According to r²SCAN, Ru (space group Fm$\bar{3}$m) (fully relaxed (111)[$\bar{1}$$\bar{1}$2] shear deformation) (remark: past the first instability in r2SCAN) has a d(Ru–Ru) (most elongated Ru–Ru bond, shear strain γ = 10.5%) of 2.756 angstrom, a d(Ru–Ru) (most elongated Ru–Ru bond, shear strain γ = 14%) of 2.792 angstrom, a d(Ru–Ru) (most elongated Ru–Ru bond, shear strain γ = 17.5%) of 2.832 angstrom, a d(Ru–Ru) (most elongated Ru–Ru bond, shear strain γ = 21%) of 2.878 angstrom, a d(Ru–Ru) (most elongated Ru–Ru bond, shear strain γ = 24.5%) of 2.927 angstrom and a d(Ru–Ru) (most elongated Ru–Ru bond, shear strain γ = 26.2%) of 2.953 angstrom.